Simulation summary

formula	space group	system	theory	remark	result	experiment
monoclinic Ti₃InN	No. 12	(010)-oriented surface, 8.3 Å thick	hybrid DFT (HSE06)	-	calculated E_gap 0.0 eV	-
orthorhombic SnGeSi₆	No. 38	C at the Ge position (CGe), 1 out of 4	HISS	-	calculated widest DOS gap near the Fermi level EF 0.606 eV; calculated energy gap between occupied and unoccupied states 0.606 eV	-
trigonal Al₂Se₃	No. 156	two-dimensional structure, 1L nanosheet	sX-LDA	-	calculated direct band gap 2.321 eV	bulk Al2Se3 (wurtzite, P63mc): band gap = 3.1 eV (298 K)
cubic Fr₂PdH₆	No. 225	(110)-oriented surface, 12.8 Å thick	hybrid DFT (HSE06)	-	ionisation energy 5.6 eV	-
hexagonal Mg₆PtGa₂	No. 189	(10-10)-oriented surface, 13.4 Å thick	DFT (r2SCAN)	-	average nearest-neighbour interatomic distance 2.760 Å; height difference between the highest and lowest nuclei in the film 11.40 Å; minimum interatomic distance 2.653 Å	-
orthorhombic BaMg₅Pt₂	No. 71	(100)-oriented surface, 10.8 Å thick	HISS	-	work function Φ 3.3 eV	-
Sr3AlO4H	I4/mcm	N substituting for O, 1 in 16	B1WC	-	calculated widest DOS gap near the Fermi level EF 2.865 eV; calculated energy gap between occupied and unoccupied states 2.525 eV; net spin magnetisation per cell 1 Bohr magnetons; highest spin magnetic moment among all atomic sites 0.542 Bohr magnetons	-
hexagonal Nb₃S₄	No. 176	La at the Nb position (LaNb), doped with 8.33% lanthanum	DFT-PBEsol	-	electronic DOS in a window of about ±0.4 eV centered on the Fermi energy 0.393 states/eV per atom	-
orthorhombic Li₂MnBr₄	No. 65	Cl at the Br position (ClBr) (5-fold site), 1 out of 16	DFT (r2SCAN)	-	net spin magnetisation per cell 20 Bohr magnetons; highest spin magnetic moment among all atomic sites 4.608 Bohr magnetons	-
CuAl2-type AgIn₂	-	Bi at the Ag position (BiAg), 1 out of 8	DFT (r2SCAN)	-	electronic DOS in a window of about ±0.4 eV centered on the Fermi energy 0.376 states/eV per atom	-
orthorhombic Hf₅Co₂Pt	No. 69	-	HSE12s	-	electronic DOS in a window of about ±0.4 eV centered on the Fermi energy 0.804 states/eV per atom	-
pseudobrookite Sc₂TiO₅	-	(010)-oriented surface, 10.2 Å thick	DFT-PBEsol	-	electron affinity (EA) 3.6 eV	-
tetragonal TiVMo₂O₁₀	No. 75	Nb at the Mo position (Nb_Mo), 1 out of 4	DFT (r2SCAN)	-	unit-cell parameter a 6.719 Å; c-axis lattice parameter 4.078 Å; avg. dopant–NN distance (4 neighbors) 1.844 Å; change in cell volume per atom 0.378 %	-
B2 RhAl	No. 221	Co at the Rh position (CoRh), 1 out of 16	DFT (LDA)	-	electronic DOS in a window of about ±0.4 eV centered on the Fermi energy 0.353 states/eV per atom	-
tetragonal TaNbIn	No. 107	neutral Ta vacancy (VTa), supercell of 27 atoms	r2SCAN+SOC	-	electronic DOS in a window of about ±0.4 eV centered on the Fermi energy 0.755 states/eV per atom	-
rhombohedral Mg₃Y₄Bi	No. 166	(10-10)-oriented surface, 7.7 Å thick	WC	doubtful: it includes the strain energy of another functional's geometry	surface energy γ 1.2 J m-2	-
CuInSn	R-3m	(11-20) surface, 6.7 Å film	vdW-DF-cx	doubtful: it includes the strain energy of another functional's geometry	surface energy γ 0.9 J m-2	-
monoclinic Zn₅SSe₂Te₂	No. 8	(010)-oriented surface, 4.1 Å thick	PET-OMat-S (machine-learned potential)	-	surface energy γ 0.2 J m-2	-
MgZnSiGeP4	I-4	-	PET-OMat-S (machine-learned potential)	-	elastic constant C44 53.51 GPa; highest zone-center phonon frequency of the computed cell 441.2 cm⁻¹; ΔE_mix vs. I-4 MgZnSi₂P₄ and I-4 MgZnGe₂P₄ 2.258 meV atom⁻¹; polycrystalline Poisson's ratio ν (Hill average) 0.261; speed of sound (longitudinal, polycrystalline) 6.342 km/s; polycrystalline shear wave velocity 3.606 km/s	-
Ga6NP5	P3m1	neutral Ga vacancy (site 6 of 6), 48-atom cell, from the pure elements	PET-OMat-S (machine-learned potential)	-	E_form 3.8 eV	-
monoclinic Ga₃NAsSb	No. 8	-	r2SCAN+SOC	-	electronic DOS in a window of about ±0.4 eV centered on the Fermi energy 0.093 states/eV per atom	-
Ba3Ta2TiO9	P-3m1	neutral Ti-on-Ta antisite, 45-atom cell	r2SCAN+SOC	-	electronic DOS in a window of about ±0.4 eV centered on the Fermi energy 0.250 states/eV per atom	-
MgYSc4	P4/mmm	-	DFT (r2SCAN)	-	electronic DOS in a window of about ±0.2 eV centered on the Fermi energy 1.545 states/eV per atom	-
tetragonal La₂AlInO₂	No. 99	-	DFT-PBEsol	-	electronic DOS in a window of about ±0.4 eV centered on the Fermi energy 0.449 states/eV per atom; ΔE_mix vs. P4/nmm LaInO and P4/nmm LaAlO 2.777 meV atom⁻¹	-
trigonal Hf₂Zr₂TaS₁₀	No. 164	-	HSE12	-	electronic DOS in a window of about ±0.4 eV centered on the Fermi energy 0.157 states/eV per atom	-
tetragonal Sr₂Pd₃AuGa₄	No. 115	neutral Sr vacancy (VSr), supercell of 30 atoms	DFT (r2SCAN)	-	electronic DOS in a window of about ±0.4 eV centered on the Fermi energy 0.457 states/eV per atom	-
monoclinic Y₂ScH₃I₆	No. 8	-	rVV10	doubtful	effective mass of electrons 1.41 m0	-
orthorhombic UO₃	No. 19	(100)-oriented surface, 13.0 Å thick	HLE16	-	electron affinity (EA) 7.6 eV	-
Ga6AlAs6Sb	R3m	neutral Ga-on-As antisite (site 1 of 6), 42-atom cell, from the pure elements	PET-MAD-S 1.6+D3(BJ) (machine-learned potential)	-	E_form 1.9 eV	-
CdHg2S3	C2	neutral Cu interstitial, 24-atom cell, from the pure elements	rVV10	-	E_form 1.1 eV	-
monoclinic Nb₂VC₂	No. 12	(001)-oriented surface, 11.0 Å thick	DFT-PBEsol	-	work function Φ 3.3 eV	-
tetragonal Ta₄VMn₅	No. 123	-	DFT-PBEsol	-	electronic DOS in a window of about ±0.2 eV centered on the Fermi energy 0.307 states/eV per atom; modulus of rigidity (Hill average) 113.1 GPa; aggregate Young's modulus Y (VRH) 296.1 GPa; elastic constant C11 495.4 GPa; elastic constant C12 137.5 GPa; elastic constant C13 139.9 GPa	-